First-principles data

W4MoN5 in P-6m2, neutral Mo vacancy, 40-atom cell
functional: PBE
mean radial displacement of the defect's first coordination shell (positive outward): -0.001 angstrom
greatest distance moved by any host atom: 0.130 angstrom

ordered Bi2Se1.5Te1.5 in Cm, neutral vacancy on the selenium sublattice (site 1 of 3), 30-atom supercell
functional: r²SCAN+D3(BJ)
mean radial displacement of the defect's first coordination shell (positive outward): -0.112 angstrom
greatest distance moved by any host atom: 0.261 angstrom

F8Fe3Mn in Cmmm, neutral vacancy on the iron sublattice (site 1 of 2), 24-atom supercell
functional: PBEsol
remark: not the ground state
mean radial displacement of the defect's first coordination shell (positive outward): 0.203 angstrom
greatest distance moved by any host atom: 0.300 angstrom

L1₁-ordered CuPt, neutral vacancy on the platinum sublattice, 32-atom supercell
functional: PBEsol
mean radial displacement of the defect's first coordination shell (positive outward): -0.049 angstrom
greatest distance moved by any host atom: 0.056 angstrom